With r2SCAN, we obtain for orthorhombic Y2Ru intermetallic (Pnma, orthorhombic) (non-spin-polarized) a density of 6.41 g/cm3, a cohesive energy of 5.13 eV per atom and a N(EF) of 0.39 per eV per atom.
Calculations on Mg5Au4Ge (C2/m) with r2SCAN yield a calculated band gap of 0.00 eV.
With r2SCAN, we obtain for ZrAs2 (Pnma) an E_form of -0.96 eV per atom.
With r²SCAN+rVV10, we obtain for tetragonal mercury tin arsenide HgSnAs2 (I-42d, tetragonal) a net magnetization of 0.00 μB per atom.
With r2SCAN, we obtain for the (001) surface of PrCoB (P4/nmm) (remark: on (001), next to Pr) a r2SCAN NH3* dissociation barrier of 0.93 eV, an Ea(NH3(g) dissociative adsorption, r2SCAN) of 0.34 eV, a r²SCAN co-adsorption energy of adjacent NH3 fragments of -1.58 eV and a r2SCAN transition-state energy for NH3 dissociation of 0.337 eV.
With r2SCAN, we obtain for a (110) slab of orthorhombic titanium aluminum germanide Ti2AlGe3 (Amm2, orthorhombic) a surface energy σ of 1.41 J m⁻².
Calculations on monoclinic K2Gd2Sb2Se9 (C2/m, monoclinic) with r²SCAN+rVV10 yield an E_form of -1.20 eV per atom.
With r2SCAN, we obtain for orthorhombic V10Ge3Si3 (Fmm2, orthorhombic) a bulk elastic modulus of 155 GPa.
Calculations on Cu2CdSiTeS3 (Cm) with r²SCAN+rVV10 yield a bulk elastic modulus of 75 GPa.
With the study of a defect (r²SCAN, against HSE06's band edges), we obtain for a Rh dopant on a Sn site in orthorhombic SnGe3O8 (Immm, orthorhombic) a defect formation energy for a midgap Fermi level, minimized over the allowed atomic chemical potentials of -0.14 eV.
With r2SCAN, we obtain for the (0001) surface of TaNi6Al (P63/mmc) (no spin) a surface energy σ of 2.44 J m⁻².
Calculations on Zn at an interstitial site in monoclinic Ca4GeN4 (P21/c, monoclinic) with r²SCAN, against HSE06's band edges yield a defect donor level below the conduction band edge of 1.05 eV and a depth of the defect's deepest level from the nearer band edge of 1.05 eV.
With HSE06, we obtain for rhombohedral Mg2ScSbO6 (R3, rhombohedral) a calculated direct band gap of 5.75 eV.
With r2SCAN, we obtain for monoclinic lanthanum manganese rhodium silicide LaMn16Rh15Si16 (Cm, monoclinic) a density of 7.24 g/cm3, an energy above the convex hull of competing phases of 98 meV atom⁻¹, a cohesive energy of 5.05 eV per atom and a N(EF) of 0.33 per eV per atom.
With HSE06, we obtain for monoclinic SrTiGeO5 (P21/c, monoclinic) a calculated direct band gap of 4.66 eV and a calculated fundamental gap including spin–orbit effects of 4.55 eV.
With r²SCANh, we obtain for Ca12Bi7InGe12O48 (R-3) an E_form of -2.22 eV per atom.
With HSE06, as a correction to r²SCAN+rVV10, we obtain for a (120) slab of orthorhombic Cd4OS3 (Pmn21, orthorhombic) an IP_HSE06 of 6.71 eV and an EA (HSE06) of 4.87 eV.
Calculations on orthorhombic Sc2Se2S (Fddd, orthorhombic) (non-spin-polarized) with r²SCAN+rVV10 yield a volume of 22.8 A^3/atom.
Calculations on tetragonal zirconium aluminum germanide Zr4AlGe7 (I-4m2, tetragonal) with r2SCAN yield a G-modulus of 83 GPa and a Young's modulus of elasticity of 202 GPa.
Calculations on the (01-12) surface of CuNbN2 (R-3m) with r2SCAN yield an E_vac − E_VBM of 4.96 eV.
Calculations on monoclinic La24In7BO48 (Cm, monoclinic) with r²SCANh yield a volume of 16.2 A^3/atom.
Calculations on tetragonal cadmium silicon phosphide (CdSiP2) (P-4m2, tetragonal) with r²SCAN+rVV10 yield a volume of 21.0 A^3/atom.
With r²SCAN+U, we obtain for triclinic copper nickel oxide Cu23NiO24 (P-1, triclinic) a net magnetization of 0.02 μB per atom.
Calculations on Rb2Nb3Cl9 (C2/m) with r2SCAN yield an E_form of -1.78 eV per atom.
Calculations on the (101) surface of ZrPdSi (Pnma) with PBEsol yield a surface energy σ of 2.34 J m⁻².
With r²SCAN+rVV10, without spin-orbit coupling, averaged at 300 K, over all directions, we obtain for monoclinic CdAu2SnTe2Se2 (C2, monoclinic) an average effective mass of holes of 0.74 m0.
Calculations on the (110) surface of Ba2ZnSi2O7 (C2/c) with r2SCAN yield an E_vac − E_VBM of 5.90 eV.
With r2SCAN, we obtain for Ag7PbCr8Hf8S32 (Fmm2) (remark: the magnetic order is undecided) a maximum local magnetic moment of 2.89 μB, a μ0M of 0.25 T, a magnitude of the spin polarization at the Fermi level of 75 % and an energetic preference for ferromagnetism over the lowest-lying alternative ordering of 2 meV per magnetic atom.
With r²SCAN+DMFT at 600 K with a fixed double counting, we obtain for ThCr2Si2-type LaCo2Si2 (I4/mmm) (double counting: fixed, kelvin: 600) a smaller of the magnetic-ion shares of the valence and conduction band edge states in DMFT, taken as 0 when no gap exists or a wide band sets it of 0.00 %.
Calculations on monoclinic Pd6PtIn intermetallic (C2/m, monoclinic) with r2SCAN yield an E_form of -0.26 eV per atom.
With r2SCAN, we obtain for a (010) slab of orthorhombic Mg8PdPt2 intermetallic (Immm, orthorhombic) a vacuum work function of 3.61 eV.
With HSE06+D3, we obtain for RuW17Se36 (Amm2) (no spin) an E_form of -0.59 eV per atom.